Simulation summary

Formula & Case & Theory & Remark & Result \\
\hline
low-density non-crystalline InGaZnO$_4$ (mass density 4.75 g/cm³) & Zn atom (bonded to 4 O; 2.47 Å from the defect) at an O vacancy holding two H (charge +2; as one H on metal and a hydroxyl; the missing O was bonded to 2 In and 1 Ga; nearest metals Ga at 1.7 Å, In at 2.0 Å, In at 2.3 Å, In at 3.6 Å and Zn at 4.6 Å) & LAK on r2SCAN geometries & such values missed their lab check; a learned potential made the glass & ⁶⁷Zn C_Q 30.0 MHz \\
a-InGaZnO (In:Ga:Zn = 1:1:4) & Zn atom (bonded to 5 O; 3.07 Å from the defect) at an O vacancy (charge +2; the missing O was bonded to 1 In and 3 Zn; nearest metals Zn at 2.4 Å, Zn at 2.4 Å, Zn at 2.4 Å, In at 2.6 Å and Zn at 3.1 Å) & DFT-r2SCAN & such values missed their lab check; a learned potential made the glass; includes a lasting rearrangement of the glass & ⁶⁷Zn C_Q 23.1 MHz; asymmetry η$_Q$ of the quadrupole coupling tensor 0.29 \\
amorphous In-Ga-Zn oxide (In:Ga:Zn = 1:3:6) & Zn atom (bonded to 3 O and 1 H; to 3 O without the defect; 1.91 Å from the defect) at interstitial H (charge -1; as H on metal; nearest metals Ga at 1.6 Å, Zn at 1.9 Å, Zn at 2.6 Å, Ga at 2.7 Å and Ga at 3.1 Å) & HSE06 on r2SCAN geometries & such values missed their lab check; a learned potential made the glass; usually not the lowest form at this charge & ⁶⁷Zn C_Q 43.2 MHz \\
amorphous In-Zn-O with In:Zn = 1:3 & Zn atom (bonded to 4 O; 3.45 Å from the defect) at an O vacancy holding one H (charge +1; as H on metal; the missing O was bonded to 1 In and 3 Zn; nearest metals Zn at 1.9 Å, In at 2.1 Å, Zn at 2.3 Å, Zn at 2.8 Å and Zn at 3.2 Å) & HSE06 on r2SCAN geometries & such values missed their lab check; a learned potential made the glass & ⁶⁷Zn C_Q 38.7 MHz \\